First-principles data

When NiCu<sub>2</sub>Zn [P4/mmm] (uniaxial strain ∥ [001]: -1.5%) is calculated with PET-OMAD-S (machine-learned potential), the ΔE vs. the undeformed cell is 0.898 meV atom⁻¹ and the uniaxial stress σ (positive in tension) is -1.651 GPa.
When Hf<sub>2</sub>Ti<sub>2</sub>NbN<sub>5</sub> [Cm] (uniaxial strain ∥ [001]: -1%) is calculated with MACE-MPA-0 (machine-learned potential), the ΔE vs. the undeformed cell is 1.208 meV atom⁻¹ and the uniaxial stress σ (positive in tension) is -3.613 GPa.
We ran PBEsol on GeSi<sub>3</sub> [P-4m2] (+1% (100) biaxial strain) and found that its ΔE vs. the undeformed cell is 2.439 meV atom⁻¹ and its mean in-plane stress σ<sub>∥</sub> (positive = tensile) is 1.885 GPa.
We ran PBEsol on TaAl<sub>5</sub> [R-3c] (uniaxial strain ∥ [0001]: +1.5%) (remark: doubtful) and found that its ΔE vs. the undeformed cell is 2.752 meV atom⁻¹.
When SnSi<sub>2</sub>Ge<sub>3</sub> [I-4m2] (+1% (001) biaxial strain) is calculated with PBE, the ΔE vs. the undeformed cell is 1.739 meV atom⁻¹ and the mean in-plane stress σ<sub>∥</sub> (positive = tensile) is 1.126 GPa.
We ran MACE-MPA-0 (machine-learned potential) on CrMoN2 [P-3m1] (-0.75% biaxial strain in the (11-20) plane) and found that its ΔE vs. the undeformed cell is 2.391 meV atom⁻¹ and its mean in-plane stress σ<sub>∥</sub> (positive = tensile) is -5.532 GPa.
When wurtzite GaP (+3.6% [11-20]/[0001] shear strain) is calculated with PBEsol, the ΔE vs. the undeformed cell is 3.462 meV atom⁻¹ and the σ<sub>shear</sub> is 1.528 GPa.
When In4GaAlAs6 [P3m1] (+2.4% biaxial strain in the (0001) plane, other dimensions held) is calculated with LDA, the ΔE vs. the undeformed cell is 13.19 meV atom⁻¹ and the mean in-plane stress σ<sub>∥</sub> (positive = tensile) is 3.283 GPa.
When Ti<sub>2</sub>SiGe [Pmma] (+1.5% (100) biaxial strain) is calculated with PET-MAD-S 1.6 (machine-learned potential) (remark: doubtful: it relaxed to a cell whose proportions differ from the given one's by over 8%), the ΔE vs. the undeformed cell is 1.026 meV atom⁻¹ and the mean in-plane stress σ<sub>∥</sub> (positive = tensile) is 0.669 GPa.
When Sr<sub>2</sub>TiSnO<sub>6</sub> [Fm-3m] (-1% (001) biaxial strain) is calculated with PBEsol, the ΔE vs. the undeformed cell is 3.134 meV atom⁻¹ and the mean in-plane stress σ<sub>∥</sub> (positive = tensile) is -3.771 GPa.
We ran PBEsol on hexagonal K<sub>3</sub>Sb (+1% (0001) biaxial strain) and found that its ΔE vs. the undeformed cell is 0.842 meV atom⁻¹ and its mean in-plane stress σ<sub>∥</sub> (positive = tensile) is 0.334 GPa.
We ran PBE on Pb<sub>4</sub>S<sub>3</sub>Se [Cmmm] (+3% (001) biaxial strain) and found that its ΔE vs. the undeformed cell is 14.09 meV atom⁻¹ and its mean in-plane stress σ<sub>∥</sub> (positive = tensile) is 2.591 GPa.